Calculations on the (112) face of Pt5SnSi (platinum tin silicide) (P4/mmm, #123) with r²SCAN yield a surface energy of 1.60 J/m2. With r2SCAN+U+rVV10, we obtain for Cu2Ti5O12 (copper titanium oxide) (P21/c, #14) a density of 4.79 g/cm³ and an energy above competing phases of 68 meV/atom. With r²SCAN, we obtain for Fe2Pt4Si (P4/mmm) a net moment of 1.03 μB/atom. With r²SCAN, we obtain for TaHg2Ga (P4/mmm) a net moment of 0.00 μB/atom. With r2SCAN+rVV10, we obtain for CdSnAs4 (cadmium tin arsenide) (Pnma, #62) an energy of formation of 0.04 eV/atom. Calculations on ZrNbGaGe3 (zirconium niobium gallium germanide) (C2, #5) with r²SCAN yield a shear modulus of 95 GPa and a Young's modulus of 230 GPa. Calculations on MnNiSi (manganese nickel silicide) (P-62m, #189) with r²SCAN yield an energy of formation of -0.52 eV/atom. With derived from HSE06, and from the study of self-trapping (r2SCAN, with the carrier's self-interaction removed), with any spin-orbit correction, we obtain for Na2MgGeO4 (Pc) a calculated band gap, with any spin-orbit shift, less the depth of the self-trapped hole's level of 3.17 eV.